Calculated properties

Q: What does LDA give for a neutral Y-on-Sb antisite (site 2 of 3) in Y6AsSb5 (C2/m) (36-atom cell)?
A: The DOS near EF (about ±0.4 eV) is 0.350 states/eV per atom.